[DFT-HSE06] PtI2Br (C2/c, monoclinic), (001) biaxial strain, ε = -2%: calculated energy band gap = 1.05 eV
[OFR2] FeHfBC (P4/nmm, tetragonal), (001) biaxial strain, ε = +4.5% (remark: not the ground state): density of states within about 0.2 eV of the Fermi energy = 0.335 states/eV per atom, DOS spin polarization near EF = -50.66 %, maximum site-projected spin moment = 1.447 Bohr magnetons
[HSE03] RuLiO3 (R-3, rhombohedral) (remark: doubtful: the gap is so narrow that the bands may be crossed or inverted): calculated Eg^dir = 0.171 eV
[vdW-DF3-opt1] Ca6Ga2O (Fm-3m): mean atomic volume = 24.7 Å3/atom